DFT results

crystal & symmetry & system & functional & remark & result \\
\hline
calcium lanthanum tantalum oxide Ca2LaTaO6 & R-3, #148 & - & hybrid DFT (HSE06) & - & calculated E_gap 5.10 eV \\
InGa3Al4As8 & R3m & - & MVS & - & m_h* (harmonic average over directions) 0.385 mₑ \\
Mg3Zn3S2Se4 & Cm, #8 & - & PET-MAD-S 1.6 (machine-learned potential) & - & Debye characteristic temperature from elastic data 289.1 K \\
Pb3Hg2Se3Te2 & Cm, #8 & on the lattice of Cd3Hg2Se3Te2 & GW (G0W0 from PBEsol) & - & calculated min. direct gap 1.274 eV \\
AuPd2 & Immm & on the lattice of AuAg2 & PBEsol+DMFT & - & largest persistent d-electron local moment in the paramagnet 0.113 Bohr magnetons; largest instantaneous d-electron local moment 0.676 Bohr magnetons; effective mass enhancement 1.199 \\
Al3B2P3As2 & R3m, #160 & - & MACE-MPA-0 (machine-learned potential) & - & V/N 18.1 Å³/atom \\
CaMgZn intermetallic & I4mm, #107 & - & hybrid DFT (HSE06) & doubtful: it relaxed to a cell whose proportions differ from the given one's by over 8% & bulk modulus B_0 34 GPa \\
ordered In0.5Al0.5N & R3m, #160 & -1.6% biaxial strain in the (10-10) plane & DFT (r2SCAN) & - & out-of-plane strain ε_⊥ for the (10-10) orientation 1.248 % \\
YGaO2S & P4mm, #99 & - & DFT-PBEsol & - & calculated min. direct gap 1.930 eV \\
Cu5Ga intermetallic & Cmmm, #65 & +2% biaxial strain in the (001) plane & PET-OMat-S (machine-learned potential) & - & V/N 12.4 Å³/atom \\
W7Cu & C2/m & - & EAM (force field) & - & lowest zone-center optical phonon frequency (negative if imaginary) 113.3 cm-1 \\
SnCGeSi5 & Pmm2, #25 & - & PET-MAD-S 1.6 (machine-learned potential) & without LO-TO splitting & highest Γ-point phonon frequency 666 cm-1 \\
Hg2SnGeSb4 & I-4 & - & PBEsol+D3(BJ) & - & average DOS within approximately ±0.2 eV of the Fermi level 0.076 states/eV per atom \\
Na3SbSe4 (sodium tetraselenoantimonate) & I-42m, #121 & - & DFT (r2SCAN) & without LO-TO splitting & highest Γ-point phonon frequency 251 cm-1 \\
Hf2V2CN3 & Pmm2, #25 & - & DFT (r2SCAN) & - & V/N 10.6 Å³/atom \\
ordered Ta0.5Nb0.5PO5 & Amm2, #38 & - & DFT (r2SCAN) & - & V/N 13.5 Å³/atom \\